Computed values

formula	space group	case	method	total magnetic moment per atom [μB per atom]
Ni4FeYSe8	F-43m, #216	-	PBE	0.05
Fe3CoNi8	Pmmm	-2.25% biaxial strain in the (100) plane	LDA	1.20